Simulation summary

Calculations on monoclinic Cd1 I4 Nb1 (C2/m) with r²SCAN+D3(BJ) (remark: doubtful: the cells may be in different spin or electronic states, so their differences needn't come from the stated change) yield a volume per atom of 33.7 Å³ per atom.

Calculations on orthorhombic Bi2 Te5 (Fdd2) with DFT-PBEsol yield a volume per atom of 35.8 Å³ per atom.